## SiClF3 (R3m, rhombohedral)
r2SCAN+D4 results
enthalpy of formation: -2.90 eV atom⁻¹